Formula & Symmetry & System & Method & Result \\
\hline
Au2 Ba1 Si1 & P6$_{3}$/mmc, #194 & on the lattice of BaNi2Si & MACE-MPA-0 (machine-learned potential) & incompressibility 168 GPa \\
Ta2 Ti2 W3 & R$\bar{3}$m, #166 & - & SCAN & atomic volume 16.1 Å³ per atom \\